Computed values

transition-state theory on HSE06-D3(BJ)//r2SCAN+rVV10 predicts that the etch step NF3(g) → F (on 1 In) + NF2 (on 1 As) (NF3 breaking its N-F bond) on clean In0.5Ga0.5As(110) surface (periodic slab with a lateral area of 1.46 nm²) (remark: not checked against measurements; the alloy is an ordered stand-in) has a log10(r/s⁻¹) for barrier crossing per vacant site from the gas at 1 Torr and 25 °C of -0.9, a log10(r/s⁻¹) for barrier crossing per vacant site from the gas at 1 Torr and 250 °C of 0.6, a log10(r/s⁻¹) for barrier crossing per vacant site from the gas at 1 Torr and 600 °C of 1.6, a decadic logarithm of the barrier-crossing rate constant in s⁻¹ from the adsorbed state at 25 °C of 7.2 and a decadic logarithm of the barrier-crossing rate constant in s⁻¹ from the adsorbed state at 250 °C of 9.4.
ωB97X-D3(BJ) gives the gas-phase ligand exchange AlH(CH3CH(CH3)O)(CH3) + SiH4 → AlH2(CH3CH(CH3)O) + SiH3CH3 a r_Al–H (new bond in product 1) of 1.58 Å, an Al–H Mayer bond order in the first product (new bond) of 0.96, a q_Hirshfeld(Al) in product 1 of 0.55 e, a length of the newly formed Si–C bond in the second product of 1.87 Å, a BO_Mayer(Si–C) of the new bond in product 2 of 1.10 and a Hirshfeld (stockholder) charge on the second product's Si atom of 0.31 e.
optB88-vdW//rev-vdW-DF2 predicts that H2_ad → 2 H_ad on Rh(211) with a preadsorbed Cl layer of 5.6 atoms nm⁻² (simulation cell of 1.07 nm² in the surface plane) (remark: the same calculation in rev-vdW-DF2 missed its lab check on clean surfaces' barriers) has a transition-state energy relative to the adsorbed reactant of 0.05 eV, a transition-state energy relative to the separately adsorbed products of 0.51 eV, an energy of the activated complex relative to the reactant in the gas phase of -0.17 eV and a transition-state destabilization relative to the clean surface, both energies referenced to the gas (positive = less stable) of 0.33 eV.
r²SCAN gives a Zn atom (bonded to 4 O; 3.88 Å from the defect) at an O vacancy (charge 0; the missing O was bonded to 1 In, 2 Ga and 1 Zn; nearest metals In at 1.6 Å, Ga at 2.0 Å, Zn at 2.1 Å, Ga at 2.2 Å and Zn at 3.6 Å) in amorphous InGaZnO_x (In/Ga/Zn molar ratio 1/3/2) (remark: such values missed their lab check; a learned potential made the glass) a C_Q(⁶⁷Zn) of -18.8 MHz and a η (EFG) of 0.44.
r²SCAN gives Sb_i in amorphous Cu50Zr50 (optimized from starting points in the largest free-volume pockets, avg. over sites) (remark: a learned potential made the glass) a q_Bader(Sb) at the lowest-barrier saddle point of -1.16 e, a VB(Sb) at the TS of the lowest-Ea hop of 26.8 Å³, a magnetic moment of Sb at the saddle point of the jump with the lowest migration barrier of 0 μB and a closest-atom distance from Sb at the transition state of the lowest-barrier diffusion hop of 2.60 Å.
HISS predicts that the complex formed by a vacant Ga site and a substitutional In impurity at the Ga site in wurtzite GaN [P6_3mc] (M_tot = 2 μ_B at q = -1, M_tot = 1 μ_B at q = -2, metastable state at q = -2) (remark: such barriers missed their lab check, and real ones can be far lower) has an electron capture barrier from Marcus theory (initial charge state -1) of 0.39 eV and a ΔEb for h⁺ capture (Marcus), initial charge state -2 of 0.89 eV.
r2SCAN+rVV10 gives the reaction Al-O + NH3 → Al-NH2 + H-O of one molecule with one Al-O bond in Al3O3N glass (at one 1.78 Å bond picked for a low transition state and for a low product, with the attacked Al bonded to 4 O and 1 N, and the leaving O to 3 Al at angles of 131° and 134° to the bond) (remark: this method missed its lab check on reaction energies; a learned potential made the glass; other bonds change too; the search is unsure in glasses with a metal; the attacked bond doesn't fully break) a Gibbs energy of reaction ΔrG (25 °C, all partial pressures 1 bar) of 0.69 eV, a Gibbs energy of reaction ΔrG (400 °C, all partial pressures 1 bar) of 1.36 eV and a Gibbs energy of reaction ΔrG (900 °C, all partial pressures 1 bar) of 2.20 eV.
PBEsol ΔSCF on r2SCAN+rVV10 geometries gives a surface Si atom (bonded to Cl, Si and 3 Ge; 2.9 Å below the adsorbate-free surface's top heavy atom) beside intact adsorbed pyridine on Cl/Si0.5Ge0.5(100)-(2×1) with two Cl per dimer, one on each atom (coverage 0.82 × 10¹⁴ cm⁻²) (remark: one random arrangement of the alloy; a bond of the surface opens) a binding energy Eb of the silicon 2p3/2 level with respect to the vacuum level of the surface without adsorbates (calibrated to one measured line) of 105.84 eV and a Si 2p3/2 BE shift from the substrate signal of 0.47 eV.
DD-PBE0 on r2SCAN geometries gives vanadium interstitial in amorphous Si3N4 (cell average, taking the minimum-energy configuration from each cell) (remark: not checked against measurements; a learned potential made the glass; the guest binds to a flaw of the glass in some cells) a (+2/+3) defect level above the top of the valence band of 1.42 eV and a (0/+2) defect level above the top of the valence band of 2.42 eV.
RPBE ΔSCF on r2SCAN+rVV10 geometries gives an As atom (bonded to 3 Pd of the surface) of reacted AsH3 (split into As (on Pd) and 3 × H (on Pd)) on bare Pd(111) slab (coverage 0.95 × 10¹⁴ cm⁻²) (remark: not checked against measurements; other products may be lower) a XPS chemical shift of As 3d5/2 vs. As bonded to 3 H in AsH3(g) (adsorbate-free surface work function added) of -2.98 eV.
rev-vdW-DF2 on r2SCAN+rVV10 geometries gives the reaction Si-C + CH3OH → Si-OCH3 + H-C of one molecule with one Si-C bond in a-SiBCN containing 8 at.% H (Si28B24N54C8H10 cell) (one bond chosen as representative, 1.9 Å long, coordination 2 N + 2 C at the attacked Si and 2 B + 2 Si at the leaving C, angles to the bond at that C 95°, 115°, 130°) (remark: the same calculation in r2SCAN+rVV10 missed its lab check on reaction energies; the glass is a bond-switching model; other bonds change too; this glass's gap and easiest reactions may be those of defects; the attacked bond doesn't fully break) an E(product) − E(empty glass) − E(free molecule) of 2.42 eV.
G0W0@ωB97X-D3(BJ)//ωB97X-D3(BJ) predicts that gaseous Sn(NEtMe) (name: (ethylmethylamido)tin) (remark: not checked against measurements) has a binding energy of occupied level 13 counted down from the HOMO, degenerate levels counted once of 19.3 eV, a binding energy of occupied level 14 counted down from the HOMO, degenerate levels counted once of 21.6 eV, a binding energy of occupied level 15 counted down from the HOMO, degenerate levels counted once of 23.9 eV and a binding energy of occupied level 16 counted down from the HOMO, degenerate levels counted once of 27.2 eV.
PBE0-D3(BJ)//ωB97X-D3(BJ) gives the gas-phase ligand exchange Ni(allyl)Cp + BCl3 = NiClCp + BCl2CH2CHCH2 (remark: not checked against measurements) a ΔH_rxn at 298 K of -15.4 kJ mol⁻¹.
PBE0-D3(BJ)/SMD//B3LYP-D4 predicts that H2F3⁻-induced splitting of Si(CH2SiH3)(OH)2-NHSiH3 (SiCN model cluster) at its Si–N bond under aqueous conditions (3 extra explicit H2O, [etchant] = 1 M, associative pathway) (remark: this method missed its lab check; in ωB97M-V/SMD it lies below a neighboring minimum, so is no barrier from that side) has a ΔG of TS2 vs. separated reactants (Si–N cleavage, 25 °C) of 7.8 kJ mol⁻¹.
HSE predicts that C on B's site next to N on B's site in h-BN [P63/mmc] (at the measured lattice, charge 0, spin 1/2, about C1 symmetry, nucleus: N with 2 N at 1.40 to 1.41 Å, part of the defect and with the most spin) has a ¹⁴N HFC principal value Aii (lowest in magnitude) of 1.02 MHz, a principal component of A(¹⁴N) with the second-largest magnitude of 2.55 MHz, a largest-magnitude principal component of the nitrogen-14 hyperfine interaction of 124 MHz and a core-polarization contribution to the ¹⁴N isotropic hyperfine coupling constant of -40.4 MHz.
r2SCAN+rVV10 predicts that a 3-atom Co cluster on clean TiSi2(001) in the C54 structure (lowest-energy structure found, surface reactions included) (remark: this method missed its lab check; may include a change of the surface itself; it reacts with the surface, and a lower structure may well be missing; the thin slab distorts; the surface is metastable, as it has a lower form) has an average adatom–adatom binding energy per atom of the cluster, isolated-adatom reference (positive = attractive) of 0.19 eV and an average binding energy per atom of the supported cluster, free-atom reference (positive = bound) of 5.50 eV.
r²SCAN predicts that cleavage through a sheet of Ag on Ru sites in the (0001) plane of Ru [P63/mmc] (3.95 Ag per nm² or 1 per 4 primitive cells of the plane, neutral cell, cut between atomic planes 2.13 Å apart) (remark: not checked against measurements) has a relaxed W_sep (total for the two surfaces) of 4.62 J m-2.
r²SCAN gives an O atom (bonded to 1 In, 1 Ga and 2 Zn; 3.66 Å from the defect) at an O vacancy with one H 2.2 Å away (charge -1; as H on metal; the missing O was bonded to 2 In and 1 Zn; the metals nearest to the vacant site are Zn at 1.7 Å, In at 2.0 Å, In at 2.4 Å, Zn at 2.9 Å and Ga at 3.5 Å) in amorphous InGaZnO_x (In/Ga/Zn molar ratio 2/1/2) (remark: such values missed their lab check; a learned potential made the glass; metals trap two of the electrons, and in HSE06 such forms are almost never as stable as charge +1) a ¹⁷O quadrupolar coupling constant C_Q of -1.43 MHz and a η (EFG) of 0.33.
PBEsol on rescaled r2SCAN geometries predicts that an added helium atom in amorphous Ru50Ta50 (one supercell, lowest-energy site, Ta at 1.89 and 2.22 Å and Ru at 2.37 Å, without ZPE) (remark: not checked against measurements; a learned potential made the glass) has an incorporation energy at the most stable site per atom, relative to He gas of 2.77 eV.
r²SCAN gives an O atom (bonded to 2 Ga and 1 Zn; 3.33 Å from the defect) at an O vacancy (charge 0; the missing O was bonded to 2 Ga and 1 Zn; nearest metals Ga at 1.5 Å, Zn at 1.8 Å, In at 2.5 Å, Ga at 3.0 Å and Zn at 3.2 Å) in amorphous In-Ga-Zn oxide (In:Ga:Zn = 2:3:1) (remark: such values missed their lab check; a learned potential made the glass) a ¹⁷O quadrupolar coupling constant C_Q of 5.68 MHz and a η (EFG) of 0.30.
harmonic transition-state theory on rev-vdW-DF2 predicts that Si3H8* → SiH3SiHSiH3* + H* on Ni/Si-terminated NiSi(111) with 1.7 preadsorbed CH2CHCH2 per nm² (simulation cell of 1.16 nm² in the surface plane) (remark: this method missed its lab check on clean surfaces' barriers; getting through the layer probably has a higher barrier) has a decadic logarithm of the forward rate coefficient in s⁻¹ at 200 °C of 11.3, a decadic logarithm of the forward rate coefficient in s⁻¹ at 300 °C of 11.4, a decadic logarithm of the forward rate coefficient in s⁻¹ at 400 °C of 11.4, a log10 of the reverse rate constant in s⁻¹ at 300 °C, per site at unit coverages of 0.9 and a log10 of the reactive sticking coefficient at 300 °C, neglecting site blocking by the layer of -0.3.
rev-vdW-DF2 + harmonic transition-state theory predicts that H diffusion into the Al-terminated γ-TiAl(110) surface (indices of the four-atom cell, 1.5 H atoms/nm², from its most stable site up to 2.15 Å deep to that 2.15 to 5 Å deep, no tunneling) (remark: not checked against measurements) has a log₁₀(k/s⁻¹) at 200 °C of 7.1, a log₁₀(k/s⁻¹) at 300 °C of 8.1 and a log₁₀(k/s⁻¹) at 400 °C of 8.8.
DFT-LDA gives layered hexagonal GaN alloyed with Be and Si (16.7% and 16.7% of the cation sublattice, respectively), flat layers imposed (fully relaxed, single Ga32Be8Si8N48 SQS) (remark: not checked against measurements) an a-axis length of 3.171 Å and a unit-cell edge c of 4.618 Å.
r2SCAN on r2SCAN+rVV10 geometries gives one CH4 molecule in TiSi2O6 glass (remark: not checked against measurements; a learned potential made the glass; in some cells counted from a lower form of the glass) a median lowest-site insertion energy E_ins (5 cells, free-gas reference, negative = bound) of -0.05 eV.